Simulation summary

1. orthorhombic TiB(001)/cubic CoCr2O4(100) interface: r²SCAN+rVV10 with HSE06 band edges (remark: this method failed a lab check: a barrier's change between two metals on one substrate) Schottky barrier to the conduction band 1.27 eV, Schottky barrier to the valence band 2.59 eV
2. interface between Ni3B and 3C-SiC(001): r²SCAN with HSE06 band edges (remark: this method failed its lab check) Schottky barrier to the conduction band 0.58 eV, Schottky barrier to the valence band 1.64 eV
3. interface between Ta5Si3 and CdSe(0001): r²SCAN with HSE06 band edges (remark: this method failed its lab check) Schottky barrier to the conduction band -0.43 eV, Schottky barrier to the valence band 1.84 eV
4. interface between Au5Sn and Ge(111): r²SCAN with HSE06 band edges (remark: this method failed its lab check) Schottky barrier to the conduction band 0.69 eV, Schottky barrier to the valence band -0.03 eV
5. tetragonal TiAl(101)/monoclinic Ta2O5(100) interface: r²SCAN+rVV10 with HSE06 band edges (remark: this method failed a lab check: a barrier's change between two metals on one substrate) Schottky barrier to the conduction band 0.42 eV, Schottky barrier to the valence band 4.27 eV
6. amorphous Si0.5Ta0.5O1.93N0.21 on 4H-SiC: r²SCAN with hybrid band edges (remark: a learned potential made the glass; this method failed a lab check: barrier for electrons) electron barrier height 0.927 eV
7. cubic LuMg(100)/monoclinic Ca3V2O8(201) interface: r²SCAN+rVV10 with HSE06 band edges (remark: this method failed a lab check: a barrier's change between two metals on one substrate) Schottky barrier to the conduction band 0.58 eV, Schottky barrier to the valence band 4.43 eV
8. Al3Sc(111) in contact with olivine-structured BeAl2O4(100): r²SCAN+rVV10 with HSE06 band edges Schottky barrier to the conduction band 3.46 eV